Computed values

At the r2SCAN+rVV10 with HSE06 band edges level, CuZn(110) on LiYF4(101) shows an electron barrier of 4.09 eV.

At the r2SCAN+rVV10 level, AlN(10-10) with a V2B3(010) overlayer shows a shortest distance across of 2.03 Å and an interface dipole of 0.11 eV.

At the r2SCAN+rVV10 level, the Ti3C2Cl2/monolayer h-BN contact shows a unrelaxed work of separation of 0.274 J/m², a spacing of 3.318 Å, a work function of the contact of 4.536 eV and a change of vacuum level on adding the sheet of -0.046 eV.

At the r2SCAN+rVV10 with HSE06 band edges level, an YGe(010) contact to BaCu2S2(100) (remark: this method failed a lab check: a barrier's change between two metals on one substrate) shows an electron barrier of 0.23 eV and a hole barrier of 1.81 eV.

At the r2SCAN with hybrid band edges level, GaTaO4/GaN (remark: a learned potential made the glass) shows a hole barrier of 1.234 eV.

According to dielectric-dependent PBE0, Hf0.8B0.2O1.9/Si (remark: a learned potential made the glass; this method failed its lab check) has a calculated insulator gap of 6.320 eV.

According to r2SCAN+rVV10, BaMg2Bi2(0001) with a rhombohedral Al2O3(0001) overlayer has a work of separation of 1.94 J/m², a shortest distance across of 2.25 Å and an interface dipole of -0.60 eV.

According to r2SCAN+rVV10 with HSE06 band edges, Mg2PN3(100) deposited on Sr3SiO5(110) has a valence offset (film less substrate) of 2.24 eV and a conduction offset (film less substrate) of 1.78 eV.

At the r2SCAN with HSE06 band edges level, the PdCu3/3C-SiC(001) interface (remark: this method failed its lab check) shows an electron barrier of 0.68 eV and a hole barrier of 1.55 eV.

At the r2SCAN+rVV10 with HSE06 band edges level, a ScPt3(111) contact to Ba5Ta4O15(0001) (remark: this method failed a lab check: a barrier's change between two metals on one substrate) shows an electron barrier of 0.30 eV and a hole barrier of 4.05 eV.

According to DFT (r2SCAN), a crystalline Ru3Ta gate on Al2O3, interfacial oxygen 4.5 nm⁻² (remark: a learned potential made the glass; this method failed its lab check) has an effective work function of 4.676 eV.

At the r2SCAN with HSE06 band edges level, the Mo3Ga/InP(110) interface (remark: this method failed its lab check) shows an electron barrier of 0.42 eV and a hole barrier of 0.91 eV.

At the r2SCAN with HSE06 band edges level, the IrSi/Ga2AsP(001) interface (remark: this method failed a lab check: a barrier's change between two contacts on one III–V crystal; this method failed a lab check: a barrier's change between two nitrides or other such compounds on Si or Ge) shows an electron barrier of 1.19 eV and a hole barrier of 0.62 eV.

At the r2SCAN+rVV10 level, Ca3WO6(001) with a Rb2PtS2(011) overlayer shows a work of separation of 0.53 J/m², a shortest distance across of 2.82 Å and an interface dipole of -0.93 eV.

According to r2SCAN with HSE06 band edges, SrVO3 on CdSe(0001) (remark: this method failed its lab check) has an electron barrier of -0.29 eV and a hole barrier of 1.70 eV.

At the r2SCAN+rVV10 level, SrAl4O7(100) with a NbAu2(10-10) overlayer shows a shortest distance across of 2.03 Å and an interface dipole of 2.37 eV.

According to r2SCAN+rVV10, Cu3Au(111) on MoB2(10−14) has a work of separation of 2.88 J/m², a work of adhesion (at most twice the metal's surface energy) of 2.88 J/m², a contact angle of 40 degrees and a spacing of 1.90 Å.

At the DFT (r2SCAN) level, Hf2Sc2O7/GaN (remark: a learned potential made the glass) shows an insulator density of 6.481 g/cm³ and an insulator's optical permittivity of 4.061.

At the r2SCAN+rVV10 level, Ti(0001) on SrO(110) shows a spacing of 2.09 Å.

According to r2SCAN with HSE06 band edges, the Y3Ge5/GaN(0001) interface (remark: this method failed its lab check) has an electron barrier of 1.91 eV and a hole barrier of 1.24 eV.

According to r2SCAN+rVV10, hexagonal La(0001) with a TiSb2(112) overlayer has a work of separation of 2.23 J/m², a shortest distance across of 2.98 Å and a contact potential of 1.18 eV.

At the r2SCAN+rVV10 level, Pb(001) on Ta-terminated ε-TaN-structured TaN(0001) shows a work of separation of 2.97 J/m², a work of adhesion (at most twice the metal's surface energy) of 0.93 J/m², a contact angle of 0 degrees and a spacing of 2.08 Å.

According to r2SCAN+rVV10, Sr(001) on Ta2C(0001) has a work of separation of 1.82 J/m², a work of adhesion (at most twice the metal's surface energy) of 0.84 J/m², a contact angle of 0 degrees and a spacing of 2.97 Å.

At the r2SCAN+rVV10 level, CoSn2(110) with a Ru(0001) overlayer shows a work of separation of 3.20 J/m², a shortest distance across of 2.62 Å and a contact potential of 0.69 eV.

At the r2SCAN+rVV10 level, a MoTeS/MoS2 heterobilayer shows a binding energy of 17.71 meV/Å², a spacing of 3.362 Å and an interface dipole of 0.03 eV.

According to a dielectric-dependent hybrid with spin–orbit coupling, the Ba0.5Sr0.5TiO3/NaTa0.5Nb0.5O3 heterojunction on a (001) NdGaO3 substrate (remark: this method failed a lab check: barrier for electrons) has an electron barrier from the first layer into the second of 0.059 eV.

At the HSE06 with spin–orbit coupling level, the AlGaAs (Al content 93.75%)/InAlP (In content 75%) heterojunction on a (110) AlAs substrate shows an electron barrier from the first layer into the second of 0.047 eV, a hole barrier from the first layer into the second of -0.044 eV, a calculated first layer's gap of 1.989 eV and a calculated second layer's gap of 1.993 eV.

According to r2SCAN+rVV10, InGaO3(0001) with a hexagonal La(0001) overlayer (remark: this method failed a lab check: work of separation) has a work of separation of 3.85 J/m².

According to r2SCAN+rVV10, Ni(001) on polar orthorhombic hafnia-structured ZrO2(100) has a spacing of 1.52 Å.

At the r2SCAN with hybrid band edges level, Ba0.8Hf0.2O1.2/4H-SiC (remark: a learned potential made the glass) shows a hole barrier of 1.241 eV.

At the r2SCAN with HSE06 band edges level, NbGe2 on AlSb(001) (remark: this method failed a lab check: a barrier's change between two contacts on one III–V crystal; this method failed a lab check: a barrier's change between two nitrides or other such compounds on Si or Ge) shows an electron barrier of 0.98 eV and a hole barrier of 0.59 eV.

According to r2SCAN+rVV10 with HSE06 band edges, monolayer HfS2 on CoSi2(110) (remark: this method failed a lab check: a barrier's change between two contacts, against spectra) has an electron barrier of 0.36 eV and a hole barrier of 1.693 eV.